formula	symmetry	method	remark	alloy formation enthalpy from the Pnma parent compounds PtGe and PdGe [meV/atom]
PdPtGe₂	Pmn2₁	r2SCAN+rVV10	doubtful: it includes the strain energy of another functional's geometry	-14.53